DFT results

Compound, Space group, Case, observed, Method, Remark, Result
Ba2 N4 Na3 Nb1, C2/c, -, -, r2SCANh, -, formation energy -0.73 eV/atom
Al8 Cu9 La2, R-3m, -, -, DFT-r2SCAN, -, magnetic moment 0.00 μB/atom
Ge3 Se1 Te2, Cm, -, -, r2SCAN+D4, -, density 5.76 g/cm³; energy above competing phases 36 meV/atom
Al6 Ce1 Co1, P4/mmm, -, -, DFT-r2SCAN, -, magnetic moment 0.00 μB/atom
Ga2S3, C2/m, -, Ga2S3 (Cc): cohesive energy 3.92 eV per atom (heats of formation); Ga2S3 (α): density 3.65 g/cm³, DFT-r2SCAN, -, density 4.02 g/cm³; energy above competing phases 109 meV/atom; cohesive energy 3.61 eV/atom
Br5 Cs1 Pb2, P21/c, -, -, r2SCAN+rVV10, -, formation energy -1.34 eV/atom
Ruddlesden–Popper Cs2SnI2Cl2, I4/mmm, -, -, HSEsol, -, volume 41.3 Å³/atom
Tm3AuC, Pm-3m, -, -, DFT-r2SCAN, 4f moments left out, magnetic moment 0.23 μB/atom
YMn6GaGe5, P-6m2, transition: Néel, -, r2SCAN disordered spins, -, mean-field Néel temperature from disordered spins 654 K
La1 Zn3, Cmcm, -, -, DFT-PBE, -, density 6.76 g/cm³; energy above competing phases 6 meV/atom; cohesive energy 2.23 eV/atom; states at Fermi level 0.88 per eV per atom
VCo5Ni2, Pmmm, -, -, DFT-r2SCAN, -, largest atomic moment 2.00 μB; magnetisation 1.29 T; size of the spin polarisation at Fermi level 49 %; lead of parallel spins over the best other order 5 meV per magnetic atom
B3 Mn1 Re2, Cmcm, without spin polarization, -, DFT-PBE, -, bulk modulus 341 GPa